First-principles data

compound  space group  case  expt.  theory  calculated band gap Eg [eV]
GeSiO4  No. 5  +1.6% equibiaxial strain in (001)  -  HSE06@PBE  6.43
Ga6TeS2Se3  -  freestanding sheet  -  HSE06@PBE  2.75
ReWS4  No. 164  -  -  DFT-PBEsol  0.00
tungsten trioxide (WO3)  No. 63  uniaxially strained by +3.6% along [001]  unstrained WO3 (P21/c): band gap 2.75 eV  DFT-PBEsol  0.85